Computed values

Compound & System & Functional & Remark & ¹⁷O quadrupole coupling C_Q (eQV_zz/h) [MHz] & Quadrupole asymmetry parameter η \\
\hline
InGaZnO$_{4}$ (amorphous, quench rate = 270 K/ps) & O atom (bonded to 1 In and 2 Ga; 3.16 Å from the defect) at interstitial H (charge -1; as a hydroxyl; nearest metals Zn at 2.4 Å, Zn at 2.4 Å, In at 2.5 Å, Ga at 2.6 Å and In at 2.6 Å) & DFT-r2SCAN & such values missed their lab check; a learned potential made the glass; metals trap two of the electrons, and in HSE06 such forms are almost never as stable as charge +1 & 3.36 & 0.64 \\